| Formula | Space group | Functional | Hole effective mass along [100] [m_0] | b-axis hole mass m_h,b [m_0] | Hole effective mass perpendicular to the ab plane [m_0] |
|---|---|---|---|---|---|
| Na3Sc2InS6 | C2/m, No. 12 | r²SCAN | 0.82 | 0.83 | 6.2 |